compound  space group  case  method  G [GPa]  elastic modulus [GPa]
Sm3Zn11  Immm, No. 71  -  DFT-PBE  35.9  92
KBaZn2P2  P6_3/mmc, No. 194  no spin  DFT (r2SCAN)  33  80